{"compound": "Ir(111) surface with a 1/4 ML (2×2) oxygen overlayer in fcc hollow sites", "system": "Cl atom (bonded to Ti, and to Ir of the surface; one of 2 alike) of intact adsorbed TiCl4, surface coverage 0.98 nm⁻²", "method": "r²SCAN ΔSCF on r²SCAN+rVV10 geometries", "remark": "its lab check passed, but had no case like this", "Cl 2p3/2 core-level binding energy relative to EF (calibrated against one experimental peak) [eV]": 198.07}
{"compound": "gas-phase dissociative electron attachment e⁻ + Ti(OiPr)3 → Ti(OiPr)2⁻ + OiPr", "method": "PBE0-D3(BJ)//ωB97X-D3(BJ)", "remark": "not checked against measurements", "0 K thermochemical limit for the reaction [eV]": 4.15}
{"compound": "neutral Mn atom interacting with a neutral Kr atom in vacuum", "system": "energies in the center-of-mass system, collision at zero impact parameter, lowest state found", "method": "scalar-relativistic MP2", "remark": "not checked against measurements", "r_min at 1000 eV [angstrom]": 0.569, "r_min at 3000 eV [angstrom]": 0.3933}
{"compound": "scission of surface-bound Al(C2H5)Cl into surface-bound AlCl and C2H5 on the Al/Sc termination of Al3Sc(111)", "method": "r²SCAN+rVV10//rev-vdW-DF2", "remark": "this method puts whole depositions too far uphill", "reaction energy for separately adsorbed reactants and products [eV]": 0.20}
{"compound": "interstitial H near the interfaces of ZrO2 over SiO2 on Si(001)", "system": "6.5 Å from interface 1 into the Si, upper Si(001)–SiO2 interface, q = +1: bonded to 2 Si, q = -1: bonded to 1 Si", "method": "r²SCAN", "remark": "one site in one model; its depth differs with its charge; the same calculation in HSE06 missed its lab check", "effective correlation energy U_eff at charge state 0 [eV]": -0.08}
{"compound": "amorphous InGaZnO4", "system": "O atom (bonded to 2 Ga and 2 Zn; 3.11 Å from the defect) at an O vacancy holding two H (charge +2; as one H on metal and a hydroxyl; the missing O was bonded to 2 In, 1 Ga and 1 Zn; nearest metals Ga at 2.0 Å, In at 2.2 Å, Zn at 2.5 Å, In at 2.5 Å and Zn at 3.2 Å)", "method": "r²SCAN", "remark": "such values missed their lab check; a learned potential made the glass", "C_Q(¹⁷O) [MHz]": -2.26, "electric field gradient asymmetry parameter": 0.80}
{"compound": "surface reaction chain-C6(ads) → CCCC(ads) + C2(ads) on the (100) surface of CoSi terminated by Co and Si", "system": "chain-C6: a chain of bare carbon atoms", "method": "r²SCAN+rVV10//rev-vdW-DF2", "remark": "the same calculation in rev-vdW-DF2 missed its lab check; the barrier may be far too high, as the path may not begin at the reactant's lowest pose; the slab's lower magnetic state isn't used", "activation energy (Ea) relative to the adsorbed reactant state [eV]": 0.86}
{"compound": "adsorbate-free TiN(100) paired with non-crystalline Al2O3 bearing 7.2 OH per square nanometre", "system": "initial uptake of bis(ethylbenzene)molybdenum after the inhibitor (dimethylamino)trimethylsilane (100 Pa; a layer with a one-molecule gap in each cell wherever it stays), under 10 Pa of precursor", "method": "transition-state theory on optB88-vdW//r²SCAN+rVV10 (no better than guessing on published processes)", "remark": "r2SCAN+rVV10 missed its lab check on sticking probabilities; first steps on ideal surfaces, not a film's selectivity; one patch of a glass that a learned potential made; the limits are for a further step that takes 1 s or no time; the slab has a lower form; this approach missed its lab check on selectivity", "lower limit of log10 of the uptake rate on TiN(100) over that on Al2O3 at 150 °C": 7.0, "upper limit of log10 of the uptake rate on TiN(100) over that on Al2O3 at 150 °C": 19.1}
{"compound": "Zr5Sb3Se", "space_group": "P63/mcm, hexagonal", "system": "after r2SCAN structural relaxation", "method": "HSE", "ballistic-limit conductance per cross-sectional area, current crossing the (0001) plane [×10¹⁵ S/m²]": 0.433, "ballistic-limit conductance per cross-sectional area, current crossing the (10-10) plane [×10¹⁵ S/m²]": 0.297, "ballistic-limit conductance per cross-sectional area, current crossing the (11-20) plane [×10¹⁵ S/m²]": 0.300, "ballistic-limit conductance per cross-sectional area, current crossing the (10-11) plane [×10¹⁵ S/m²]": 0.404}
{"compound": "SiCl2I2* ⟶ SiCl2I* + I* dissociation on the mixed Ru/Si-terminated (110) facet of RuSi (CsCl type)", "method": "RPBE//rev-vdW-DF2", "remark": "it probably has a faster way to split", "apparent activation energy relative to the gas-phase reactant [eV]": 0.38}
{"compound": "single Y adatom on freestanding graphene with a trivacancy (V3)", "method": "rev-vdW-DF2 on r²SCAN+rVV10 geometries", "remark": "not checked against measurements; leaving the opening costs more", "activation energy for penetration of the sheet from the site where it lands [eV]": 0.69}
{"compound": "the reaction Ru(C2H5)Cp(CO)2* → Ru(C2H4)Cp(CO)2* + H* on Ru(0001) precovered with 3.8 NH per nm²", "system": "1.59 nm² cell", "method": "harmonic transition-state theory on r²SCAN+rVV10//rev-vdW-DF2", "remark": "the same calculation in rev-vdW-DF2 missed its lab check on clean surfaces' barriers; may be too fast, as any rise to the separated fragments isn't counted", "log10 k_fwd (s⁻¹) at 200 °C": 4.8, "log10 k_fwd (s⁻¹) at 300 °C": 6.2, "log10 k_fwd (s⁻¹) at 400 °C": 7.3, "base-10 logarithm of the reaction probability per incident gas molecule at 300 °C, if not blocked by the layer": 0.0}